Simulation summary

r²SCAN run on Rb4Mo5O15(SeO3)2·2H2O (C2) finished: mh* (∥ c) = 9.2 m_e
r²SCAN run on In2Sc2N (R-3m) finished: E_f = -1.05 eV per atom
r²SCAN run on Y2Fe5Si4 (Fmmm) finished: average Bader charge of Y = 1.71 e, average Bader charge of Fe = -0.31 e, average Bader charge of Si = -0.47 e
r²SCAN run on Au5YLa4 (P4/mmm) finished: E_f = -0.85 eV per atom
r²SCAN run on LaHfN2 (R-3m) finished: solar absorptance αs (opaque) = 47 %, luminous transmittance of a 10 nm thick film = 78 %, width of the photon-energy range with hyperbolic dispersion = 0.00 eV, average interband ε₂ between 800 and 2500 nm = 11
r²SCAN run on Au2GdSi2 (I4/mmm) finished: Gd 5d contribution to N(EF) in states per eV per Gd atom = 0.35, Gd 4f contribution to N(EF) in states per eV per Gd atom = 0.066, Au 5d contribution to N(EF) in states per eV per Au atom = 0.072, Si 3p contribution to N(EF) in states per eV per Si atom = 0.21
r²SCAN run on Pt8LaCaB2 (P6/mmm) finished: 5d orbital population per La atom (occupied states) = 2.0, occupied La 5d band centre relative to EF = -3.02 eV, 4f orbital population per La atom (occupied states) = 0.2, occupied La 4f band centre relative to EF = -1.97 eV, 5d orbital population per Pt atom (occupied states) = 9.0, occupied Pt 5d band centre relative to EF = -3.48 eV
r²SCAN+SOC run on CdTeO4 (P2/c) finished: spin splitting of the valence band = 0.00 meV, valence-band spin-splitting strength αv = 0.00 eV Å, energy separation of the spin-split conduction bands = 0.00 meV, conduction-band spin-splitting coefficient α = 0.00 eV Å
r²SCAN shifted to the HSE06 gap run on AgI3O8 (Pnc2) finished: photon energy hν at the 1 per micron onset of direct absorption = 3.82 eV, calculated excess of the optical onset over the energy gap = 0.09 eV, photon energy hν at the 10 per micron onset of direct absorption = 4.23 eV, direct-transition absorption coefficient α(589 nm) = 0.00 per μm, photovoltaic efficiency limit of a 0.5 μm film from direct optical transitions = 0.2 %
r²SCAN run on CoSc3Si3 (C2/m) finished: elastic modulus c44 = 94.1 GPa, elastic modulus c55 = 71.3 GPa, elastic modulus c66 = 88.6 GPa, elastic modulus c15 = -0.6 GPa, elastic modulus c25 = -0.2 GPa, elastic modulus c35 = 4.0 GPa
r²SCAN+rVV10 run on TcTlH2Cl8 (C2/m) finished: NN H–Cl separation = 1.33 angstrom, NN Tc–Cl separation = 2.34 angstrom, NN Tl–Cl separation = 2.76 angstrom
r²SCAN run on Zn4Au3PdLa2 (P-4m2) finished: ⟨V_Bader⟩(La) = 22.7 Å3, ⟨V_Bader⟩(Pd) = 21.3 Å3, ⟨V_Bader⟩(Au) = 26.0 Å3, ⟨V_Bader⟩(Zn) = 14.8 Å3
r²SCAN run on GaNa2As2 (C2/m) finished: density of states at the Fermi energy = 0.16 per eV per atom
r²SCAN run on Zn4MoTi (F-43m) finished: 3d orbital population per Ti atom (occupied states) = 3.2, occupied Ti 3d band centre relative to EF = -1.05 eV, 4d orbital population per Mo atom (occupied states) = 5.9, occupied Mo 4d band centre relative to EF = -1.34 eV, 3d orbital population per Zn atom (occupied states) = 9.9, occupied Zn 3d band centre relative to EF = -7.43 eV
r²SCAN run on ScIn2Al (P4/mmm) finished: density of states at the Fermi energy = 0.43 per eV per atom
r²SCAN+rVV10 shifted to the HSE06 gap run on SnMnS4 (P2/m) finished: refractive index (589 nm, 8° from c) = 3.68, refractive index along the b axis at 589 nm = 4.18, refractive index (589 nm, nearly ⊥ bc plane) = 4.28